Calculated properties

| Compound | Space group | System | Functional | Result |
|---|---|---|---|---|
| Cs₆OTe₂ | P3̄ | antimony substituting for tellurium (Sb_Te), 1 out of 6 | r2SCAN meta-GGA | largest atomic spin magnetic moment 0.286 μB |
| Sr₂MgBi₂ | Cmc2₁ | (100) slab, 9.7 Å thick film | HSE06 hybrid DFT | IP 3.91 eV |